* ZrC(100)–single-layer phosphorene interface: r2SCAN+rVV10 with HSE06 band edges (remark: this method failed a lab check: a barrier's change between two contacts, against spectra) Φ_Bn 0.461 eV, Φ_Bp 1.06 eV
* Fe8Co2Ga (C2/m), (100) surface: r²SCAN specific surface energy 2.27 J m-2
* F-43m AlSb(110) on P42/mnm GeO2(110): r2SCAN+rVV10 with HSE06 band edges VBO (AlSb − GeO2) 3.28 eV, CBO (AlSb − GeO2) 1.08 eV
* junction between AlAsSb (43.75% Sb) and MgSTe (37.5% Te) on a (110) Hg0.5Cd0.5S substrate: HSE06 with spin–orbit coupling (remark: this method failed a lab check: barrier for electrons) CBO (MgS0.625Te0.375 − AlAs0.5625Sb0.4375) 0.0559 eV
* trigonal Si3N4(10-10) on top of tetragonal Zn3P2(100): r2SCAN+rVV10 with HSE06 band edges VBO (Si3N4 − Zn3P2) -1.50 eV, CBO (Si3N4 − Zn3P2) 3.47 eV
* rhombohedral SrSn2As2(0001)/orthorhombic Ag2BaSnS4(100): r2SCAN+rVV10 (remark: this method failed a lab check: work of separation) work of separation 0.332 J m-2
* Ag(001)–KBr(001) (rock salt type) interface: r2SCAN+rVV10 film–substrate separation 3.11 Å
* B2 ErMg(100)/cubic LaCd(100): r2SCAN+rVV10 work of separation 2.22 J m-2, shortest nearest-neighbor distance across the interface 2.89 Å, Φ(ErMg) − Φ(LaCd) -0.835 eV
* monoclinic CuAl(11-2)/pyrochlore La2Zr2O7(110): r2SCAN+rVV10 shortest nearest-neighbor distance across the interface 1.78 Å, interface dipole 1.81 eV
* tetragonal AgTcO4(001) on top of cubic SrTe(100): r2SCAN+rVV10 with HSE06 band edges VBO (AgTcO4 − SrTe) -2.47 eV, CBO (AgTcO4 − SrTe) -2.15 eV
* C2/m NbSb2(10-1) on Fddd TiGe2(111): r2SCAN+rVV10 work of separation 1.40 J m-2, shortest nearest-neighbor distance across the interface 2.55 Å, Φ(NbSb2) − Φ(TiGe2) 0.377 eV
* hexagonal GaN(11-20) on top of orthorhombic NdRhO3(100): r2SCAN+rVV10 with HSE06 band edges (remark: 4f levels left out) VBO (GaN − NdRhO3) -0.270 eV, CBO (GaN − NdRhO3) 0.667 eV
* hexagonal BaAg5(11-21)/tetragonal Cu2ZnGeS4(001): r2SCAN+rVV10 shortest nearest-neighbor distance across the interface 2.66 Å, interface dipole -1.05 eV
* tetragonal V3B2(100)/rhombohedral La4Ti3O12(01-12): r2SCAN+rVV10 (remark: this method failed a lab check: work of separation) work of separation 2.33 J m-2
* Bi2Te2S/In2Se3-tet vdW heterojunction: HSE06 with r2SCAN's spin-orbit shift calculated bandgap of In2Se3-tet 1.50 eV
* Pm-3m HfRu(100) on P4/nmm NdOCl(001): r2SCAN+rVV10 with HSE06 band edges (remark: this method failed a lab check: a barrier's change between two metals on one substrate; 4f levels left out) Φ_Bn 1.46 eV, Φ_Bp 4.48 eV
* rock-salt LaBi(100)/cubic NbO(100): r2SCAN+rVV10 work of separation 1.60 J m-2, shortest nearest-neighbor distance across the interface 2.71 Å, Φ(LaBi) − Φ(NbO) 0.807 eV
* PtSTe/PtTe2 vdW heterojunction: r2SCAN+rVV10 adhesion energy 14.8 meV Å⁻², interfacial distance 3.76 Å, interface dipole -0.118 eV
* tetragonal TlInSe2 (I4/mcm): HSE06 with spin-orbit coupling where it matters, at 300 K hole density-of-states effective mass (HSE06) 0.63 m_0
* Al0.0625Ga0.9375N/GaN on AlN(0001): HSE06 with spin–orbit coupling (remark: this method failed a lab check: barrier for holes) VBO (Al0.0625Ga0.9375N − GaN) -0.0565 eV
* tetragonal Zr5Te4(100)/fcc Cu(111): r2SCAN+rVV10 work of separation 1.18 J m-2, shortest nearest-neighbor distance across the interface 2.48 Å, Φ(Zr5Te4) − Φ(Cu) -1.46 eV
* rhombohedral MgTiO3(10-14)/orthorhombic OsP2(010), coincidence cell 2: r2SCAN+rVV10 work of separation 0.982 J m-2, shortest nearest-neighbor distance across the interface 1.63 Å, interface dipole -0.889 eV
* SrGeS3 (P2_1/c): HSE06 with spin-orbit coupling where it matters, at 300 K electron density-of-states effective mass (HSE06) 1.73 m_0
* rhombohedral SrCN2(01-12) on top of cubic BaSnO3(100): r2SCAN+rVV10 with HSE06 band edges VBO (SrCN2 − BaSnO3) 0.871 eV, CBO (SrCN2 − BaSnO3) 2.69 eV
* cubic Li2Se(111) on top of monoclinic As2Te3(001): r2SCAN+rVV10 with HSE06 band edges VBO (Li2Se − As2Te3) -0.316 eV, CBO (Li2Se − As2Te3) 2.70 eV
* Fm-3m Pt(111) on Pnma ThS2(001): r2SCAN+rVV10 shortest nearest-neighbor distance across the interface 2.26 Å, interface dipole 1.32 eV
* rutile RuO2(100)/cubic AlP(110): r2SCAN+rVV10 shortest nearest-neighbor distance across the interface 1.66 Å, interface dipole 0.592 eV
* Fm-3m TiN(100) on Pnma MoO3(100): r2SCAN+rVV10 shortest nearest-neighbor distance across the interface 1.91 Å, interface dipole -3.79 eV
* TaN(10-10) [P-62m]/fcc Cu(111), coincidence cell 2: r2SCAN+rVV10 work of separation 3.11 J m-2, shortest nearest-neighbor distance across the interface 2.12 Å, Φ(TaN) − Φ(Cu) -0.397 eV
* orthorhombic NiSi(111)/tetragonal InGaP2(100) [zincblende (110)], coincidence cell 2: r2SCAN+rVV10 (remark: this method failed a lab check: work of separation) work of separation 1.99 J m-2
* In0.3125Ga0.6875As0.125P0.875/In0.4375Al0.1875Ga0.375As on GaAs(001): HSE06 with spin–orbit coupling CBO (In0.4375Al0.1875Ga0.375As − In0.3125Ga0.6875As0.125P0.875) -0.365 eV, VBO (In0.3125Ga0.6875As0.125P0.875 − In0.4375Al0.1875Ga0.375As) -0.403 eV, calculated bandgap of In0.3125Ga0.6875As0.125P0.875 1.84 eV, calculated bandgap of In0.4375Al0.1875Ga0.375As 1.07 eV
* F-43m AlSb(110) on Cc Ga2Se3(010): r2SCAN+rVV10 with HSE06 band edges VBO (AlSb − Ga2Se3) 0.631 eV, CBO (AlSb − Ga2Se3) 0.129 eV